{"formula": "tetragonal barium titanate", "sg": "P4mm", "case": "+1% equibiaxial strain in (110)", "xc": "MACE-MPA-0+D3(BJ) (machine-learned potential)", "elastic strain energy [meV per atom]": 2.191, "average of the two in-plane principal stresses (tension taken as positive) [GPa]": 2.620}
{"formula": "Ca₃GeS", "sg": "Imma", "case": "under uniaxial strain of -3% in the [010] direction", "xc": "LDA", "elastic strain energy [meV per atom]": 4.273, "tension-positive uniaxial stress [GPa]": -1.745}
{"formula": "lonsdaleite (carbon)", "sg": "P6₃/mmc", "case": "+1.6% (0001) biaxial strain, out-of-plane dimension fixed", "xc": "SevenNet-0 (machine-learned potential)", "elastic strain energy [meV per atom]": 9.459, "average of the two in-plane principal stresses (tension taken as positive) [GPa]": 16.13}
{"formula": "In3PAs2", "sg": "P3m1", "case": "+3% biaxial strain in the (0001) plane, other dimensions held", "xc": "SevenNet-l3i5 (machine-learned potential)", "elastic strain energy [meV per atom]": 17.86, "average of the two in-plane principal stresses (tension taken as positive) [GPa]": 3.120}
{"formula": "Sc₂GaAlN₄", "sg": "P3m1", "case": "+1.6% (0001) biaxial strain, out-of-plane dimension fixed", "xc": "CHGNet 0.3.0 (machine-learned potential)", "elastic strain energy [meV per atom]": 6.485, "average of the two in-plane principal stresses (tension taken as positive) [GPa]": 4.909}
{"formula": "In₃GaN₄", "sg": "P3m1", "case": "under uniaxial strain of -1.6% in the [0001] direction", "xc": "PET-OMat-S (machine-learned potential)", "elastic strain energy [meV per atom]": 2.471, "tension-positive uniaxial stress [GPa]": -3.210}
{"formula": "pseudocubic cadmium indium selenide", "case": "under +6.75% shear between [110] and [001]", "xc": "LDA", "elastic strain energy [meV per atom]": 9.278, "shearing stress (τ) [GPa]": 1.628}
{"formula": "Sn2STe", "sg": "Cm", "case": "-1% uniaxial strain along [100]", "xc": "PBEsol", "elastic strain energy [meV per atom]": 0.469, "tension-positive uniaxial stress [GPa]": -0.554}
{"formula": "Hf2MoCN2", "sg": "P3m1", "case": "-0.5% biaxial strain in the (0001) plane", "xc": "PET-OMat-S (machine-learned potential)", "elastic strain energy [meV per atom]": 0.806, "average of the two in-plane principal stresses (tension taken as positive) [GPa]": -2.250}
{"formula": "In₂GaP₃", "sg": "Imm2", "case": "under uniaxial strain of -2.4% in the [001] direction", "xc": "LDA", "elastic strain energy [meV per atom]": 2.962, "tension-positive uniaxial stress [GPa]": -1.659}
{"formula": "PtCuAl₂", "sg": "P2₁", "case": "under +1.2% shear between [100] and [010]", "xc": "SevenNet-0 (machine-learned potential)", "elastic strain energy [meV per atom]": 0.196, "shearing stress (τ) [GPa]": 0.360}
{"formula": "W₂SSe₃", "sg": "P6̄m2", "case": "uniaxially strained by -3% along [112̄0], zero transverse strain", "xc": "GFN1-xTB (tight binding)", "elastic strain energy [meV per atom]": 10.68, "tension-positive uniaxial stress [GPa]": -6.518}
{"formula": "epsilon-iron monosilicide", "sg": "P2₁3", "case": "under uniaxial strain of -1% in the [001] direction", "xc": "SevenNet-0 (machine-learned potential)", "elastic strain energy [meV per atom]": 0.479, "tension-positive uniaxial stress [GPa]": -1.418}
{"formula": "cotunnite-type calcium hydride", "case": "-1.6% equibiaxial strain in (010)", "xc": "PBE+D3(BJ)", "elastic strain energy [meV per atom]": 1.926, "average of the two in-plane principal stresses (tension taken as positive) [GPa]": -1.710}
{"formula": "ScGeSe₂I", "sg": "I4̄m2", "case": "-2.4% equibiaxial strain in (001)", "xc": "SevenNet-l3i5 (machine-learned potential)", "elastic strain energy [meV per atom]": 7.362, "average of the two in-plane principal stresses (tension taken as positive) [GPa]": -1.620}
{"formula": "BiSb3SeTe5", "sg": "R3m", "case": "+1.5% uniaxial strain along [1-100]", "xc": "PBE+D3(BJ)", "elastic strain energy [meV per atom]": 1.115, "tension-positive uniaxial stress [GPa]": 0.764}